Computed values

NaBaF3 [Pm-3m] was studied in PET-MAD-S 1.6 (machine-learned potential), where its lowest Γ-point phonon frequency excluding acoustic modes (imaginary reported as negative) equals 32.80 1/cm.